crystal, space group, method, volume [Å³ per atom]
GeZr2O6, No. 71, LDA, 10.1